First-principles data

[transition-state theory on optB88-vdW//r²SCAN+rVV10 (no better than guessing on published processes)] H/Si(100)-(2×1) (1 H per dimer atom) vs a-SiO₂ (OH density 4.1 nm⁻²), initial uptake of tricarbonyl(1,3-cyclohexadiene)ruthenium with no inhibitor, precursor pressure of 10 Pa (remark: r2SCAN+rVV10 missed its lab check on sticking probabilities; first steps on ideal surfaces, not a film's selectivity; one patch of a glass that a learned potential made; the limits are for a further step that takes 1 s or no time; the slab has a lower form; this approach missed its lab check on selectivity; uptake on SiO2 may be too low): lower limit of log10 of the uptake rate on H-terminated Si over that on SiO2 (150 °C) = -12.6, lower limit of log10 of the uptake rate on H-terminated Si over that on SiO2 (250 °C) = -9.9, lower limit of log10 of the uptake rate on H-terminated Si over that on SiO2 (350 °C) = -8.1, upper limit of log10 of the uptake rate on H-terminated Si over that on SiO2 (150 °C) = -1.1, upper limit of log10 of the uptake rate on H-terminated Si over that on SiO2 (250 °C) = 1.0, upper limit of log10 of the uptake rate on H-terminated Si over that on SiO2 (350 °C) = 0.8